{"compound": "WLa2N4", "space_group": "Fddd", "system": "(010) slab, 13.3 Å film", "method": "rev-vdW-DF2", "remark": "doubtful: it includes the strain energy of another functional's geometry", "γ_surf [J/m2]": 1.55}
{"compound": "Ir8Ti", "space_group": "I4/mmm", "system": "(110) slab, 17.2 Å film", "method": "DFT (LDA)", "remark": "doubtful: it includes the strain energy of another functional's geometry", "γ_surf [J/m2]": 3.76}
{"compound": "Cu3TlSe2", "space_group": "C2/m", "system": "(110) slab, 11.1 Å film", "method": "optPBE-vdW", "remark": "doubtful: it includes the strain energy of another functional's geometry", "γ_surf [J/m2]": 0.37}
{"compound": "B2 uranium monoantimonide", "system": "(110) slab, 13.0 Å film", "method": "DFT (LDA)", "remark": "doubtful: it includes the strain energy of another functional's geometry", "γ_surf [J/m2]": 1.05}
{"compound": "NiSn6Bi", "space_group": "C2/m", "system": "(110) surface, 17.1 Å film", "method": "HISS", "remark": "doubtful: it includes the strain energy of another functional's geometry", "γ_surf [J/m2]": 0.54}
{"compound": "SnCoMg2", "space_group": "P63/mmc", "system": "(11-20) slab, 8.8 Å film", "method": "DFT (PBEsol)", "γ_surf [J/m2]": 1.20}
{"compound": "Nb (niobium metal)", "space_group": "P63/mmc", "system": "(10-10) slab, 14.1 Å film", "method": "DFT (PBEsol)", "γ_surf [J/m2]": 2.34, "measured": "Nb (Im-3m): mean surface energy 2.1 J/m² (high temperature, near melting point)"}
{"compound": "Ni5Fe4Mn", "space_group": "P4/m", "system": "(110) slab, 15.6 Å film", "method": "DFT (PBEsol)", "γ_surf [J/m2]": 2.93}